crystal	case	theory	remark	result
surface-fluorinated (-111)-oriented monoclinic ZrO2 (fluorine areal density 18.0 nm⁻²)	surface Zr atom (bonded to 3 F and 4 O; 2.7 Å below the surface's top heavy atom; one of 3 alike)	HSE06 ΔSCF on r2SCAN+rVV10 geometries	its lab check passed, but had no case like this; the surface is metastable, as it has a lower form; its calibration, in a metal, may not carry over; less sure for a transition metal in a compound	Zr 3d5/2 BE (vs. E_vac, one-point calibration to experiment) 189.92 eV
dried amorphous SiO2, with strained, exposed Si and 1.4 free OH per nm²	Zr atom (in C9H17N2Zr; bonded to 2 N and 5 C, and to O of the surface) of reacted ZrCp(NMe2)3 (split into C9H17N2Zr (on O) and C2H6N (on Si)), coverage 0.69 per nm²	r2SCAN ΔSCF on r2SCAN+rVV10 geometries	its lab check passed, but had no case like this; one small patch, and a learned potential made the glass; the surface is metastable, as it has a lower form; its calibration, in a metal, may not carry over; other products may be lower; less sure for a transition metal in a compound	binding energy E_b of the zirconium 3d5/2 level with respect to the vacuum level of the surface without adsorbates (calibrated to one measured line) 186.05 eV